[HSE06 on r2SCAN geometries] GaAs (space group F-43m, No. 216), Ga vacancy at the As core of the vacancy-type Frank partial dislocation, Burgers vector b = 1/3⟨111⟩, dislocation line ∥ ⟨110⟩, stacking fault plane (111), most stable core found, defect spacing along the line 16.0 Å (remark: not checked against measurements): ground-state charge of the core-segregated defect with EF at the middle of the band gap = -1 e, most stable charge state in the bulk with the Fermi level at mid-gap = -2 e, Fermi level above the bulk VBM at which the defect in the bulk changes between charge states +3 and +1 = 0.19 eV, Fermi level above the bulk VBM at which the defect in the bulk changes between charge states +1 and -2 = 0.51 eV, Fermi level above the bulk VBM at which the defect in the bulk changes between charge states -2 and -3 = 0.71 eV
[LDA on r2SCAN+rVV10 geometries] short-circuited capacitor of wurtzite Al0.67Sc0.33N (0001) between a Pt(111) bottom electrode and an Au(111) top electrode, 8 cation planes thick, ordered alloy with zigzag chains of the rarer cation, fcc Pt and fcc Au strained to fit the film, abrupt single-domain model, polarized toward the top interface (remark: not checked against measurements): out-of-plane internal field E_int in the film (positive if parallel to the polarization) = -1.6 MV/cm
[LAK on r2SCAN geometries] 4H-SiC:Mn (P63mc, [Mn] = 1.3×10²¹ cm⁻³, 2.78% of Si sites), periodically repeated neutral dopants, k site coordinated by 4 C, r2SCAN lattice constants of the pristine host, site symmetry 3m, no SOC (remark: not checked against measurements; another form is close in energy, and other methods may prefer it): energy shift on doping of the lowest component of the split valence band maximum in the majority-spin channel = -0.124 eV, share of the majority-spin VBM spectral weight carried by the lowest split level = 84 %, ΔE_VBM (doped − undoped, 2nd-lowest sublevel, maj. spin) = 1.628 eV, spectral weight of the second-lowest VBM-derived level (majority spin) = 11 %
[r2SCAN+rVV10] hydroxylated monoclinic HfO2(-111) surface (2.3 terminal OH/nm², 2.3 bridging OH/nm²), surface O atom (bonded to Hf, and to Si of the adsorbate; 0.1 Å above the adsorbate-free surface's top heavy atom) beside reacted SiMeCl3 (split into CH3Cl2Si (on Hf and O) and Cl (on Hf)), adsorption density 0.76 nm⁻² (remark: other products may be lower): bonded O–Hf distance = 2.05 Å, substrate–adsorbate bond distance d(O–Si) = 1.58 Å
[rev-vdW-DF2] reaction Al(N(CH3)2)3* → Al(N(CH3)2)2* + N(CH3)2* on Al-terminated RuAl(100) precovered with 3.1 N(CH3)2 per nm², in-plane cell area 1.61 nm² (remark: the layer rearranges into a higher form than its reference, and a lower one may exist; the search may have missed a lower arrangement of the layer): Al-N bond length in the transition state (breaking bond) = 3.18 Å, ν‡ (magnitude of the imaginary frequency, fixed slab) = 122 1/cm, net Bader charge on the adsorbate in the activated complex = -0.55 e, change in forward activation energy on including zero-point energy = -0.04 eV
[r2SCAN on HSE06 geometries] monoclinic Ga2O3, (Ca_Ga–Fe_Ga) defect complex, charge +1, spin 3/2, on the Ga site with 6 O at a mean 2.00 Å and the Ga site with 6 O at a mean 2.00 Å, about C1 symmetry, nucleus: O with 1 Fe at 1.91 Å and 3 Ga at 1.91 to 2.25 Å, 1.91 Å from the atom with the most spin (remark: the ground state is unsure): ¹⁷O NQCC = -5.09 MHz, Voronoi spin population of the atom = -0.034 electrons
[LAK on r2SCAN geometries] amorphous In-Zn-O with In:Zn = 1:2, O atom (neighbours Zn at 1.86 Å (which has 4 O), Zn at 1.98 Å (3 O), In at 2.07 Å (5 O); 2.67 Å from the defect) at interstitial H (charge -1; as H on metal; nearest metals Zn at 1.6 Å, In at 2.2 Å, Zn at 2.4 Å, Zn at 3.1 Å and In at 3.3 Å) (remark: such values missed their lab check; a learned potential made the glass; usually not the lowest form at this charge): ¹⁷O C_Q = 3.42 MHz, asymmetry ηQ of the quadrupole coupling tensor = 0.34
[LAK with a full core hole on r2SCAN geometries] amorphous In-Ga-O with In:Ga = 2:1, O atom (neighbours Ga at 1.92 Å (which has 4 O), Ga at 1.93 Å (6 O), In at 2.23 Å (4 O), In at 2.62 Å (7 O); 2.34 Å from the defect) at an O vacancy (charge 0; the missing O was bonded to 2 In and 1 Ga; nearest metals In at 1.5 Å, In at 1.8 Å, Ga at 1.9 Å, Ga at 3.5 Å and In at 3.6 Å), 1 eV line broadening, absolute energy scale set by the measured peak of ZnO (remark: such values missed their lab check; a learned potential made the glass): O K-edge absorption onset at a cross section of 0.25 Mb = 531.77 eV, intensity-weighted mean energy of the O K-edge absorption (528–548 eV) = 538.66 eV, O K-edge XAS peak position (1st of 3 peaks) = 534.1 eV, O K-edge absorption peak energy (2nd of 3 peaks) = 538.8 eV, hν at O K-edge XAS peak 3 of 3 = 544.5 eV
[r2SCAN on r2SCAN+rVV10 geometries] α-cristobalite SiO2(101) surface with 4.9 single silanol groups per nm², O atom (in C3H9O4Si; bonded to O and C) of the adsorbed product of the step O-SiHMe(OEt)* + O3 → O-SiH(OEt)(OOOMe)* (earlier: SiHMe(OEt)2 binds at O-H and loses OEt as EtOH), adsorption density 0.61 nm⁻² (remark: the product may have lower forms): O Bader charge (ground state) = -0.53 e
[r2SCAN meta-GGA] amorphous In-Ga-Zn oxide (In:Ga:Zn = 1:3:2), Zn atom (bonded to 4 O; 3.78 Å from the defect) at an O vacancy holding one H (charge -1; as H on metal; the missing O was bonded to 2 In, 1 Ga and 1 Zn; nearest metals Ga at 2.1 Å, In at 2.2 Å, Zn at 2.2 Å, In at 2.4 Å and Zn at 3.2 Å) (remark: not checked against measurements; a learned potential made the glass; it may ionize in a larger cell; metals trap two of the electrons, and in HSE06 such forms are almost never as stable as charge +1; without the cell's charged background, about 0.2 eV higher per unit of positive charge; with the core hole its sign may differ): ΔEB(Zn 1s, initial state) with respect to the pristine-film Zn average = -0.40 eV, ΔEB(Zn 1s, initial state) with respect to the same site in the defect-free cell = -0.02 eV
[r2SCAN meta-GGA] amorphous Ga-Zn-O with Ga:Zn = 2:1, O atom (bonded to 2 Ga and 1 Zn at 1.83 to 1.93 Å) (the higher in coupling of 2 such), defect-free, melt-quenched sample 8 (remark: such values missed their lab check; a learned potential made the glass): ¹⁷O C_Q = 5.27 MHz, asymmetry ηQ of the quadrupole coupling tensor = 0.24
[RPBE ΔSCF on r2SCAN+rVV10 geometries] clean (001) face of TiSi2 in the C54 structure, N atom (bonded to 2 H and C, and to Ti of the surface) of intact adsorbed MeNH2, adsorption density 0.64 nm⁻² (remark: its lab check passed, but had no case like this; the thin slab distorts; the surface is metastable, as it has a lower form): N 1s core-level binding energy (CLBE, Fermi-level reference, aligned to one measured peak) = 400.57 eV
[HSE06 on r2SCAN geometries] an extra Rh atom in amorphous Zr2Al2O7, charge +3, Fermi level at mid-gap, mean over cells' lowest sites (remark: not checked against measurements; a learned potential made the glass): dissolution energy with respect to a free Rh atom = -2.03 eV
[HSE06 on r2SCAN geometries] excess Co atom in non-crystalline TeO2, EF at midgap (remark: not checked against measurements; a learned potential made the glass): q of the most stable charge state = 2 e
[r2SCAN+rVV10] single Li atom on suspended 1H-MoS2 monolayer with a nearest opposite-face pair of S vacancies at 6% biaxial tension, as adsorbed: QTAIM charge of Li = 0.91 e, Hirshfeld spin population of Li, N↑ − N↓ = 0.01 Bohr magnetons, total magnetic moment = 1 Bohr magnetons, shortest Li–S interatomic distance = 2.49 Å, shortest Li–Mo interatomic distance = 3.04 Å
[harmonic transition-state theory on RPBE//rev-vdW-DF2] reaction Hf(CH3OH)(MeCp)2N* → Hf(MeCp)2N* + CH3OH* on Hf/N-terminated HfN(100): decadic logarithm of the forward rate coefficient in s⁻¹ at 200 °C = 11.4, decadic logarithm of the forward rate coefficient in s⁻¹ at 300 °C = 11.6, decadic logarithm of the forward rate coefficient in s⁻¹ at 400 °C = 11.7
[r2SCAN ΔSCF on r2SCAN+rVV10 geometries] amorphous Al2O3 with a surface OH density of 7.2 nm⁻², surface O atom (bonded to 2 Al; accepting an H bond from N; 2.4 Å below the adsorbate-free surface's top heavy atom) beside reacted Mo(NtBu)2(NMe2)2 (turned into C12H31MoN4 (with H from the slab, on O)), adsorption density 0.45 nm⁻² (remark: its lab check passed, but had no case like this; one small patch, and a learned potential made the glass; the surface is metastable, as it has a lower form; other products may be lower): O 1s binding energy (referenced to the vacuum level of the adsorbate-free surface, calibrated to one measured line) = 535.35 eV, O 1s chemical shift referenced to the substrate's own O 1s line = -0.68 eV, initial-state component of the O 1s binding energy shift with respect to the substrate line = -0.46 eV, O 1s final-state shift vs. the substrate line = -0.22 eV
[RPBE on rescaled r2SCAN geometries] Ta2N (space group P-3m1, No. 164), free-standing (01-11) nanofilm (thickness 1.87 nm), 24-atomic-layer slab, Ta-terminated on both sides, unrelaxed spacing of 0.18 Å to the subsurface N layer (remark: this method missed its lab check on elements' work functions): WF = 3.66 eV
[r2SCAN meta-GGA] alpha-quartz GeO2 (space group P3_121, No. 152), H_i defect, total magnetization (μB): 0 for q = +1, 1 for q = 0 (remark: one charge is never the lowest (negative U); this method missed its lab check): (+1/0) CTL above the VBM = 4.15 eV, (+1/0) CTL below the CBM = 0.07 eV
[rev-vdW-DF2] reaction Sc(MeCp)3* → Sc(MeCp)2* + (MeCp)* on Al/Sc-terminated Al3Sc(111) precovered with 3.4 C2H5 per nm², in-plane cell area 2.03 nm² (remark: this method missed its lab check on clean surfaces' barriers; the surface itself rearranges; the layer rearranges into a higher form than its reference, and a lower one may exist; the barrier may be too high, as the path starts above the reactants' lowest state; only an estimate, as no saddle converged): barrier height from the adsorbed reactant to the transition state = 1.34 eV
[r2SCAN+rVV10] bilayer of PtSSe (Se-Pt-S from the bottom) on PtSSe (S-Pt-Se from the bottom) in AbC AbC stacking, site letters run upward through the stack, cations lowercase and anions uppercase (remark: not checked against measurements): E_VBM − E_vac (top-side vacuum, k at 0.25 of Γ→K) = -6.348 eV, layer 1 character of the valence-band maximum (bottom layer = 1) = 50 %, layer 2 character of the valence-band maximum (bottom layer = 1) = 50 %, CBM with respect to the top-surface vacuum level (at 0.50 of the distance from Γ to M) = -5.110 eV, share of the CBM partial charge density in layer 1 from the bottom = 50 %, share of the CBM partial charge density in layer 2 from the bottom = 50 %
[binary-encounter-Bethe (BEB) theory on G0W0 levels//ωB97X-D3(BJ)] gaseous SeMe(SiH3), name: methyl(silyl)selenium (remark: not checked against measurements): rate coefficient for ionization by electron impact (Maxwell–Boltzmann distribution, k_BT_e = 2 eV) = 5.3e-16 m³/s, rate coefficient for ionization by electron impact (Maxwell–Boltzmann distribution, k_BT_e = 3 eV) = 3.8e-15 m³/s, rate coefficient for ionization by electron impact (Maxwell–Boltzmann distribution, k_BT_e = 5 eV) = 2.2e-14 m³/s, rate coefficient for ionization by electron impact (Maxwell–Boltzmann distribution, k_BT_e = 10 eV) = 1e-13 m³/s
[HSE06 hybrid DFT] ordered PbZr0.5Ti0.5O3 (space group R3m, No. 160), Cr_i defect, Δμi = 0 for all elements, relative to the elemental phases (remark: a lower state may be missing; a hybrid suits this metal reservoir poorly; not checked against measurements): formation energy ΔEf with the Fermi level at the center of the bandgap = -0.61 eV, equilibrium charge state for a mid-gap Fermi level = 3 e, ΔEf(q = +4) with the Fermi energy at the VBM = -7.15 eV, ΔEf(q = +3) with the Fermi energy at the VBM = -6.49 eV, ΔEf(q = +2) with the Fermi energy at the VBM = -4.53 eV, ΔEf(q = +1) with the Fermi energy at the VBM = -1.54 eV
[PBEsol on rescaled r2SCAN geometries] Al (space group Fm-3m, No. 225), vacancy-trapped phosphorus, vacancies in thermal equilibrium, PH3 and H2 partial pressures of 1 bar each, neglecting compound formation (remark: not checked against measurements; beyond the dilute limit, so only a formal value): log10 of the phosphorus solubility (atoms per host atom) at 100 °C = -1.1, log10 of the phosphorus solubility (atoms per host atom) at 400 °C = 0.6, log10 of the phosphorus solubility (atoms per host atom) at 800 °C = 1.5
[r2SCAN meta-GGA] interstitial C near the interface of nitrided SiO2 on the polar faces of 4H-SiC, 0.6 Å into the amorphous SiO2 from interface 2, the C face, (000-1), of 4H-SiC against nitrided SiO2, bonded to 1 N + 1 O + 1 Si at charge +2, bonded to 1 N + 1 O + 2 Si at charge -2 (remark: one site in one model; includes a wider rearrangement of the stack; its depth differs with its charge; the same calculation in HSE06 missed its lab check): effective correlation energy U (negative for negative-U behavior), charge state +1 = -0.67 eV, effective correlation energy U (negative for negative-U behavior), charge state 0 = 3.41 eV
[transition-state theory with Eckart tunneling on r2SCAN-D4//ωB97X-D3(BJ)] gas-phase reaction BCl(NH2)2 + NH3 → B(NH2)3 + HCl (remark: the same calculation in ωB97M-V missed its lab check on rates): log10 k at 100 °C (high-pressure limit, k in cm³ molecule⁻¹ s⁻¹) = -18.9, log10 k at 200 °C (high-pressure limit, k in cm³ molecule⁻¹ s⁻¹) = -17.7, log10 k at 300 °C (high-pressure limit, k in cm³ molecule⁻¹ s⁻¹) = -16.9, log10 k at 400 °C (high-pressure limit, k in cm³ molecule⁻¹ s⁻¹) = -16.4
[HSE06 hybrid DFT] MgO, (Na_Mg–Na_Mg) defect complex, charge 0, spin 1, about D2h symmetry, nucleus: O with 4 Mg at 2.05 to 2.19 Å and 2 Na at 2.30 Å, with the most spin, mean of 2 alike (remark: HSE06, which gave the structure, may spread the hole too far): smallest-magnitude principal value of the ¹⁷O hyperfine tensor = 34.2 MHz, ¹⁷O HFC principal value Aii (second largest in magnitude) = 34.4 MHz, ¹⁷O A-tensor eigenvalue of largest magnitude = -118 MHz, core-polarization contribution to the ¹⁷O isotropic hyperfine coupling constant = 42.7 MHz
[harmonic transition-state theory on rev-vdW-DF2] the reaction MoH2Cp2* → MoH2(cyclo[CCHCHCHCH])(Cp)* + H* on Mo(110) (remark: this method missed its lab check on barriers; it probably has a faster way to split): log10 of the reactive sticking coefficient at 300 °C = 0.0
[r2SCAN meta-GGA] diamond cubic Si (space group Fd-3m), Ge on Si's site next to N on Si's site, net spin 0 μB at charge +1 and 1 μB at charge 0 (remark: such values missed their lab check): Franck–Condon relaxation energy in charge state +1 after a vertical transition from charge state 0 = 0.18 eV, Huang–Rhys factor in charge state +1, starting from the geometry of charge state 0 = 13, effective phonon energy ħΩ in charge state +1, along the +1/0 configuration coordinate = 14 meV, Franck–Condon relaxation energy in charge state 0 after a vertical transition from charge state +1 = 0.37 eV, Huang–Rhys factor in charge state 0, starting from the geometry of charge state +1 = 20, effective phonon energy ħΩ in charge state 0, along the +1/0 configuration coordinate = 19 meV
[LAK with a full core hole on r2SCAN geometries] amorphous In-Zn-O with In:Zn = 2:1, O atom (neighbours Zn at 1.99 Å (which has 4 O), In at 2.09 Å (6 O), In at 2.11 Å (4 O), In at 2.22 Å (6 O); 3.51 Å from the defect) at an O vacancy (charge 0; the missing O was bonded to 3 In; nearest metals In at 1.7 Å, In at 2.1 Å, In at 3.4 Å, In at 3.6 Å and In at 3.8 Å) (remark: such values missed their lab check; a learned potential made the glass; it may ionize in a larger cell): ΔE_onset (O K-edge XAS, relative to the same atom without the defect) = 0.23 eV, shift in the center of gravity of the O K-edge absorption relative to the same atom without the defect = -0.09 eV
[DFT (PBEsol)] Mg at the Σ3(111)[1-10] coherent twin boundary in fcc Rh, 1.33 solute atoms/nm² (remark: the same calculation in r2SCAN missed its lab check): min. E_seg, E(most stable segregation site) − E(most stable site in bulk Rh) = -0.09 eV
[HSE06 on r2SCAN geometries] a-In–Ga–Zn–O with cation ratio In:Ga:Zn = 5:1:6, O atom (bonded to 2 In, 1 Ga and 1 Zn at 1.95 to 2.27 Å), defect-free, melt-quenched sample 6 (remark: such values missed their lab check; a learned potential made the glass; the sign means little, as η is near 1): ¹⁷O C_Q = 2.30 MHz